Calculations on PtCu2Al3 in P-3m1 with optB86b-vdW yield a mean density of states in a window of roughly ±0.2 eV centred on EF of 0.237 states/eV per atom.
Calculations on LiZrPdIn in P4/nmm with mTASK yield a mean density of states in a window of roughly ±0.2 eV centred on EF of 0.195 states/eV per atom.
With vdW-DF2, we obtain for Sc5Ir4Ga in P4/mmm, No. 123 (lattice fixed to that of Sc5Co4Ga) (remark: doubtful) a mean density of states in a window of roughly ±0.2 eV centred on EF of 0.295 states/eV per atom.
With r2SCAN, we obtain for AlNi5 in Cmmm, No. 65 a mean density of states in a window of roughly ±0.2 eV centred on EF of 0.753 states/eV per atom, a DOS spin polarization near EF of -51.98 % and a largest single-site spin moment (m_max) of 0.527 μB.